DFT results

r2SCAN+D3(BJ) predicts that In substituting for Ga (site 1 of 2) in Cu11Ga3 [Pm] (1 in 6) has a density of states within about 0.4 eV of the Fermi level of 0.282 states/eV per atom.
DFT-LDA gives Li substituting for Au in MgAu2Sn [P4/mmm] (1 in 16) a density of states within about 0.4 eV of the Fermi level of 0.347 states/eV per atom.
r2SCAN+SOC gives a neutral vacant Hf site in GaPt₉Hf₂ [P4/mmm] (24-atom cell) a density of states within about 0.4 eV of the Fermi level of 0.622 states/eV per atom.
DFT (PBEsol) predicts that a Cd atom occupying an In lattice site in InRh₂Mn [P4/mmm] (under -1% of biaxial strain in the (001) plane, 1 in 8) has a density of states within about 0.4 eV of the Fermi level of 0.658 states/eV per atom, a spin polarisation near the Fermi level of 64.48 %, a net spin moment of the cell of 33.09 μB and a largest spin moment on one atom of 3.502 μB.
HSE03 gives Zr substituting for Y in Y2RuAgC [P4/mmm] (1 in 12) a density of states within about 0.4 eV of the Fermi level of 0.381 states/eV per atom.
HSE12s predicts that a neutral vacant Si site in Cr₃Zr₂Si [P6₃/mmc] (36-atom cell) has a density of states within about 0.4 eV of the Fermi level of 0.713 states/eV per atom.
DFT (PBEsol) predicts that a neutral vacant As site (next to 6 Cu and 1 Mg) in CuMgAs [P3m1] (54-atom cell) (remark: doubtful: the average over energy may be far from the value at the Fermi level itself, and can even change the other way) has a density of states within about 0.4 eV of the Fermi level of 0.146 states/eV per atom.
r2SCAN meta-GGA gives a neutral vacant Se site in NiMnSe₂ [P3̄m1] (36-atom cell) a density of states within about 0.4 eV of the Fermi level of 0.537 states/eV per atom, a spin polarisation near the Fermi level of -20.52 %, a net spin moment of the cell of 57.41 μB and a largest spin moment on one atom of 4.548 μB.
r2SCAN meta-GGA gives Hf substituting for Ti in Ti2ZnN [P63/mmc] (1 in 16) a density of states within about 0.4 eV of the Fermi level of 0.483 states/eV per atom.
DFT (PBEsol) predicts that a Cd atom occupying an As lattice site in famatinite-type Cu₃AsSe₄ (1 in 4) has a density of states within about 0.4 eV of the Fermi level of 0.476 states/eV per atom.
BLYP gives a vanadium atom occupying a Mo lattice site (11-fold site) in Al₈Mo₃ [C2/m] (1 in 9) a density of states within about 0.4 eV of the Fermi level of 0.297 states/eV per atom.
HSE06 hybrid DFT predicts that an Ag atom occupying a Pt lattice site (next to 10 Pt and 2 W) in Pt₈W [I4/mmm] (1 in 24) has a density of states within about 0.4 eV of the Fermi level of 0.565 states/eV per atom.
DFT-LDA gives theta-Ga₂Cu [P4/mmm] a density of states within about 0.4 eV of the Fermi level of 0.264 states/eV per atom.
r2SCAN meta-GGA predicts that neutral Ca on the As site in Ni₂YCaAs₂ [P6₃/mmc] (36-atom cell) has a density of states within about 0.4 eV of the Fermi level of 0.466 states/eV per atom.
r2SCAN+D3(BJ) gives a neutral vacant In site (site 1 of 2) in SnIn₄Mg₇ [P3̄m1] (48-atom cell) a density of states within about 0.4 eV of the Fermi level of 0.342 states/eV per atom.
r2SCAN+D3(BJ)-ATM gives B substituting for C in Hf2CN [R3m] (1 in 7) a density of states within about 0.4 eV of the Fermi level of 0.310 states/eV per atom.